Computed values

* Cu4TiGeSe3S3 (Cm), 2/2 SL: HSE calculated band gap 0.82 eV
* ZnSiSbAs (I212121), 1 + 1 superlattice: M06-2X calculated band gap 3.06 eV
* ordered ZnInAsSe0.5S0.5 (Pm), 2/2 SL: evGW@r2SCAN calculated band gap 1.02 eV
* ordered AlSb0.5As0.5 (P-421m), 2/2 SL: HSE calculated band gap 1.60 eV
* TaMn2B (Cmcm): HISS calculated band gap 0.00 eV
* Hf2Zr2C3S (Cmmm), 1/1 SL: r²SCAN calculated band gap 0.00 eV
* ScSbIn2O6 (R3), 2/2 SL: mBJ calculated band gap 2.57 eV
* perovskite-type RbNbO3 (Amm2): M08-HX calculated band gap 7.16 eV
* ordered Zr0.5Ti0.5GeO4 (I-4m2), 1/1 SL: MS2 calculated band gap 3.22 eV
* CaTlSCl, sheet, two layers, parallel, Tl over Cl: LAK calculated band gap 1.15 eV
* ordered AgAl0.5Ga0.5S2 (P3m1), 3/3 SL: DD-RSH-CAM calculated band gap 2.16 eV
* In4HgSeS2 (P2/m): GGA-PBEsol calculated band gap 0.00 eV